{"compound": "InGa2AlO6", "space_group": "R3", "system": "-2.25% uniaxial strain along [1-100]", "method": "LDA", "electron effective mass [electron masses]": 0.27}